Al₅GaN₆, slab model of the (101̄0) surface, t_film ≈ 9 Å, surface ∥ parent {11-20}_hex
functional: PBEsol
electron affinity (EA): 3.1 eV

ordered Sn₀.₀₆₂₅Ge₀.₀₆₂₅Si₀.₈₇₅ (space group Cm), neutral Si vacancy (site 5 of 10), simulation box of 32 atoms
functional: r2SCAN
calculated energy of the lowest unoccupied state relative to the highest occupied state: 0.000 eV